Within r2SCAN+rVV10, the reaction GeH4(g) → GeH3* + H* (dissociative adsorption; GeH3 goes to the Ge atom and H to the Si atom) at the two atoms of one dimer (bare Ge and bare Si) on unpassivated, adsorbate-free Ge(001) surface, 2×1 (2.56 nm² cell) (remark: this method missed its lab check on barriers) is found to have an activation barrier (from the adsorbed state) of 0.45 eV, a transition-state energy (relative to the separated reactants) of 0.00 eV, a reverse barrier of 1.97 eV and an overall barrier (largest rise from any state to a later one) of 0.45 eV.
Within scalar-relativistic ωB97M-V, a free pair of neutral selenium and zirconium atoms (lowest electronic state found, relative to the separate atoms) (remark: not checked against measurements) is found to have an interaction energy (1.3 Å apart) of 48.50 eV, an interaction energy (1.4 Å apart) of 31.45 eV, an interaction energy (1.5 Å apart) of 19.18 eV, an interaction energy (1.6 Å apart) of 10.56 eV, an interaction energy (1.8 Å apart) of 0.851 eV and an interaction energy (2 Å apart) of -3.225 eV.
Within HSE06 on r2SCAN geometries, C (Fd-3m) (in hydrostatic tension) (remark: not checked against measurements) is found to have an ideal hydrostatic tensile strength (estimated at r2SCAN's peak strain) of 89.6 GPa.
Within CCSD(T)//PBE0-D3(BJ), the gas-phase reaction CoF3 → CoF2 + F (remark: a large T1 diagnostic; the program warned about an electronic state) is found to have a bond dissociation enthalpy at 298 K of 314.5 kJ/mol.
The reaction Hacac → acac* + H* (by O-H scission; Hacac = acetylacetone (enol)) on amorphous TiO2 with 4.1 OH per nm² (1.46 nm² cell, gas at 10 Pa) was studied in transition-state theory on optB88-vdW//r2SCAN+rVV10 (remark: r2SCAN+rVV10 missed its lab check on sticking probabilities; no saddle was found; one patch of a glass that a learned potential made; the product can fall back, so it assumes a further step that takes 1 s), where its log10 of the net rate per site in s⁻¹, ignoring competing reactions (150 °C) equals -0.1, its log10 of the net rate per site in s⁻¹, ignoring competing reactions (250 °C) equals -2.9, its log10 of the net rate per site in s⁻¹, ignoring competing reactions (350 °C) equals -4.7 and its log10 of the net rate per site in s⁻¹, ignoring competing reactions (450 °C) equals -6.1.
Within LAK on r2SCAN geometries, a Ga atom (neighbours O at 1.86, 1.91, 1.92, 1.92 and 2.09 Å; nearest metal Ga at 2.85 Å; 3.89 Å from the defect) at an O vacancy (charge +1; the missing O was bonded to 3 Ga; nearest metals Ga at 1.6 Å, Ga at 2.8 Å, Ga at 2.9 Å, Ga at 3.2 Å and Ga at 3.3 Å) in amorphous Ga2O3 (a-Ga2O3) (remark: not checked against measurements; a learned potential made the glass; the isotropic part lacks core polarization; this form is never the stable one in HSE06) is found to have an isotropic ⁶⁹Ga hyperfine coupling of 26.8 MHz, a principal ⁶⁹Ga hyperfine value (smallest in size) of 26.0 MHz, a principal ⁶⁹Ga hyperfine value (middle in size) of 26.5 MHz and a principal ⁶⁹Ga hyperfine value (largest in size) of 27.9 MHz.
Within scalar-relativistic CCSD(T), a free pair of neutral krypton and platinum atoms (lowest electronic state found, relative to the separate atoms) (remark: not checked against measurements; lacks spin-orbit coupling, which matters here) is found to have an interaction energy (1.1 Å apart) of 144.3 eV, an interaction energy (1.2 Å apart) of 91.14 eV, an interaction energy (1.3 Å apart) of 57.93 eV, an interaction energy (1.4 Å apart) of 36.76 eV, an interaction energy (1.5 Å apart) of 23.09 eV and an interaction energy (1.6 Å apart) of 14.23 eV.
Within RPBE-D3//r2SCAN+rVV10, Nb(OEt)5 adsorbed on hydroxylated α-Al2O3(0001), with 15.3 bridging OH per nm² (coverage 0.73 per nm², intact) (remark: not checked against measurements; counts from the monomer, though the vapour can be largely dimers) is found to have an adsorption energy (negative if bound) of -1.78 eV.